Ho-substituted m-phase HfO2 (P21/c) with a Ho cation fraction of 6.25% and a compensating O-vacancy fraction of 1.56%, relaxed lattice parameters and positions (zero stress), one Hf30Ho2O63 SQS, no configurational averaging by DFT-LDA → mean static permittivity (at fixed strain) 17.1, lowest principal static permittivity (at fixed strain) 14.3, middle principal static permittivity (at fixed strain) 17.6, highest principal static permittivity (at fixed strain) 19.3
t-Hf0.5Zr0.5O2 (space group P42/nmc) co-doped with 3.12% Al and 3.12% Gd on cation sites plus 1.56% compensating V_O per O site, relaxed lattice parameters and positions (zero stress), one Hf15Zr15AlGdO63 SQS, no configurational averaging by hybrid DFT (HSE06) (remark: the same calculation in r2SCAN+rVV10 missed its lab check; the tetragonal cell is distorted, and is tetragonal only on average; functionals disagree widely) → mean static permittivity (at fixed strain) 51.1, lowest principal static permittivity (at fixed strain) 19.4, middle principal static permittivity (at fixed strain) 40.3, highest principal static permittivity (at fixed strain) 93.5
Mg-doped, O-deficient Pca2_1 ZrO2 with Mg on 3.12% of cation sites and O vacancies on 1.56% (charge-compensating) plus 1.56% (uncompensated) of the O sites, relaxed lattice parameters and positions (zero stress), one Zr31MgO62 SQS, no configurational averaging by DFT (r2SCAN) (remark: not checked against measurements) → mean static permittivity (at fixed strain) 26.0, mean optical permittivity 5.14, static permittivity along the long axis a (at fixed strain) 21.5, static permittivity along b (at fixed strain) 27.4, static permittivity along the polar axis c (at fixed strain) 29.1
ZrO2 in the tetragonal P42/nmc phase with 3.12% strontium and 6.25% niobium substitution on the cation sublattice, relaxed lattice parameters and positions (zero stress), one Zr29Nb2SrO64 SQS, no configurational averaging by DFT (PBEsol) (remark: the same calculation in r2SCAN+rVV10 missed its lab check) → mean static permittivity (at fixed strain) 46.2, lowest principal static permittivity (at fixed strain) 22.1, middle principal static permittivity (at fixed strain) 55.9, highest principal static permittivity (at fixed strain) 60.7